{"compound": "BaGeO₃", "space_group": "R3̄m", "system": "on the lattice of BaSiO3", "method": "SevenNet-0 (machine-learned potential)", "bulk modulus [GPa]": 178}
{"compound": "CoNi₅Al₂ intermetallic", "space_group": "I4/mmm", "method": "PET-OMat-S (machine-learned potential)", "bulk modulus [GPa]": 180}
{"compound": "Sc₃RhPd₂Ga₃ intermetallic", "space_group": "P6̄2m", "method": "PET-OMAD-S (machine-learned potential)", "bulk modulus [GPa]": 113}
{"compound": "cadmium tungsten nitride (CdWN₂)", "space_group": "P6₃/mmc", "method": "PBEsol", "bulk modulus [GPa]": 208}
{"compound": "AlB₆N₇", "space_group": "R3", "method": "GFN1-xTB (tight binding)", "bulk modulus [GPa]": 113}
{"compound": "zirconium vanadium nickel germanide (Zr₂VNiGe₂)", "space_group": "P4̄m2", "method": "MACE-MPA-0 (machine-learned potential)", "bulk modulus [GPa]": 143}
{"compound": "Pt₂CuAl₄ intermetallic", "space_group": "C2/m", "method": "r2SCAN", "bulk modulus [GPa]": 144}
{"compound": "SnFeLaBaO₆", "space_group": "Pc", "method": "PBEsol", "remark": "not the ground state", "bulk modulus [GPa]": 155}
{"compound": "TiZn₇ intermetallic", "space_group": "Fm3̄m", "method": "r2SCAN", "bulk modulus [GPa]": 98}
{"compound": "FePd6Au", "space_group": "P4/mmm", "method": "MACE-MPA-0 (machine-learned potential)", "bulk modulus [GPa]": 156}
{"compound": "Ir7Sn", "space_group": "Fm-3m", "method": "GFN1-xTB (tight binding)", "bulk modulus [GPa]": 228}
{"compound": "rubidium magnesium antimonide (RbMgSb)", "space_group": "P4/nmm", "method": "r2SCAN", "bulk modulus [GPa]": 23}
{"compound": "La2InTe", "space_group": "R-3m", "method": "HSE06", "bulk modulus [GPa]": 50}
{"compound": "InB₃N₄", "space_group": "R3m", "method": "PET-OMAD-S (machine-learned potential)", "bulk modulus [GPa]": 255}
{"compound": "Al₆VCrMn₈ intermetallic", "space_group": "I4/mmm", "method": "PET-OMat-S (machine-learned potential)", "bulk modulus [GPa]": 138}
{"compound": "gold sulfide (AuS)", "space_group": "P2₁/c", "method": "LDA", "remark": "doubtful: it relaxed to a cell whose proportions differ from the given one's by over 8%", "bulk modulus [GPa]": 75}
{"compound": "Mg3RuPd2Si3", "space_group": "P-62m", "method": "PET-OMAD-S (machine-learned potential)", "bulk modulus [GPa]": 128}
{"compound": "RuCu₃Al₆ intermetallic", "space_group": "P3m1", "method": "PET-OMat-S (machine-learned potential)", "bulk modulus [GPa]": 112}
{"compound": "Sc₂S₂Se", "space_group": "R3m", "method": "PET-OMAD-S+D3(BJ) (machine-learned potential)", "bulk modulus [GPa]": 48}
{"compound": "YHfGe", "space_group": "P4/nmm", "method": "r2SCAN", "bulk modulus [GPa]": 92}
{"compound": "niobium selenide (Nb₃Se)", "space_group": "Pm3̄n", "method": "PBEsol", "bulk modulus [GPa]": 180}
{"compound": "La3Pt7Pd2", "space_group": "R-3m", "method": "PET-OMat-S (machine-learned potential)", "bulk modulus [GPa]": 141}
{"compound": "SbB4N5", "space_group": "I-4", "method": "SevenNet-l3i5 (machine-learned potential)", "remark": "doubtful: the cell is unstable against strain in DFT", "bulk modulus [GPa]": 335}
{"compound": "NaHF2", "space_group": "R-3m", "method": "SevenNet-0 (machine-learned potential)", "bulk modulus [GPa]": 33}